{"compound": "near-interfacial O_i defect in an a-SiO2/a-InGaZnO4 stack", "system": "1.8 Å inside a-SiO2 from interface 1, Si coordination number 2 (q = +2) and 2 (q = -2)", "method": "HISS", "remark": "one site in one model; shallow levels aren't counted; includes a wider rearrangement of the stack; the defect moves or rebonds away from this site; its depth differs with its charge", "most stable defect charge state with the Fermi energy at the amorphous InGaZnO4 valence-band edge [e]": 2, "q at E_F = E_CBM of amorphous InGaZnO4 [e]": -2}